Calculated properties

When ThIr in Pnma, #62 is calculated with r²SCAN, the energy of formation is -1.1 eV/atom. When KF3 in R-3m is calculated with r²SCAN, the energy of formation is -1.6 eV/atom. When GaAl in Cmc21, #36 is calculated with r²SCAN, the energy of formation is 0.1 eV/atom. When Y3GaAlSi4 in P3m1 is calculated with PBEsol, the energy of formation is -0.7 eV/atom. We ran r²SCAN on KAgBi2S4 in R-3m, #166 and found that its energy of formation is -0.6 eV/atom. When Cs2AgPBr6 in Fm-3m is calculated with r2SCAN+rVV10, the energy of formation is -1.1 eV/atom. When ZrSe2 in Fd-3m, #227 (no spin) is calculated with r²SCAN, the energy of formation is -1.6 eV/atom. We ran PBEsol on ScNb2B4C in R-3m, #166 and found that its energy of formation is -0.8 eV/atom. We ran r²SCAN on SrLaNi4P4 in P4/mmm, #123 and found that its energy of formation is -1.0 eV/atom. When Ca2GaSiI in R3m, #160 is calculated with r2SCAN+rVV10, the energy of formation is -1.0 eV/atom. We ran r2SCAN+rVV10 on SrRhIO6 in P312, #149 and found that its energy of formation is -1.4 eV/atom. We ran r²SCAN on SrSc2O4 in Pnma, #62 and found that its energy of formation is -3.6 eV/atom. When CdPSeS2 in C2/m, #12 is calculated with rev-vdW-DF2, the energy of formation is -0.4 eV/atom. When V2TcRu in Fm-3m, #225 is calculated with r²SCAN, the energy of formation is -0.4 eV/atom. When Pd5Al3 in Pbam, #55 is calculated with r²SCAN, the energy of formation is -0.9 eV/atom. When KAlHF3 in Cm, #8 is calculated with r2SCAN+rVV10, the energy of formation is -2.8 eV/atom.